DFT results

Zn<sub>7</sub>Mg<sub>5</sub>Ge<sub>6</sub>O<sub>24</sub> (P1); DFT (PBEsol); average volume per atom: 13.4 Å³ per atom
MoW<sub>2</sub>TaAs<sub>6</sub> (Cm), neutral V<sub>W</sub> (8-fold site), 30-atom simulation cell; r2SCAN+SOC; DOS within ~0.4 eV of E<sub>F</sub>: 0.403 states/eV per atom
Rh<sub>3</sub>Ta(0001) surface (P6<sub>3</sub>/mmc), t<sub>film</sub> = 8.8 Å; HSE06 hybrid DFT; E<sub>vac</sub> − E<sub>F</sub>: 4.72 eV
NiIrY<sub>2</sub>(100) surface (P2<sub>1</sub>/m), t<sub>film</sub> = 10.4 Å; optPBE-vdW; computed electronic band gap: 0.00 eV
half-Heusler FeTiTe, neutral Te<sub>Fe</sub>, 48-atom simulation cell; CAM-B3LYP; computed largest eigenvalue gap in the neighborhood of the Fermi level: 3.612 eV; computed HOMO-LUMO gap: 3.612 eV
Pd<sub>2</sub>RhFe<sub>3</sub> (Cmmm); MS1; computed electronic band gap: 0.00 eV
Mo<sub>2</sub>Si<sub>3</sub>C<sub>5</sub>(010) surface (Imm2), t<sub>film</sub> = 15.3 Å; HSE12s (remark: doubtful: it includes the strain energy of another functional's geometry); surface energy σ: 1.70 J m⁻²
gallium vanadate (Cmcm), Ge<sub>Ga</sub>, substituted fraction x = 1/6; DFT (PBEsol); net spin magnetization integrated over the cell: 0.972 μ_B; highest spin moment of any atom: 0.144 μ_B